Simulation summary

crystal & space group & method & result \\
\hline
MnRu2Rh9 & P-1 & r2SCAN meta-GGA & partial DOS of Mn 3d states at E_F per eV and Mn atom 0.49; partial DOS of Ru 4d states at E_F per eV and Ru atom 1.16; partial DOS of Rh 4d states at E_F per eV and Rh atom 1.08 \\
Ga₃CuSr & I4mm & r2SCAN meta-GGA & partial DOS of Sr 4d states at E_F per eV and Sr atom 0.34; partial DOS of Cu 3d states at E_F per eV and Cu atom 0.097; partial DOS of Ga 4s states at E_F per eV and Ga atom 0.055; partial DOS of Ga 4p states at E_F per eV and Ga atom 0.31 \\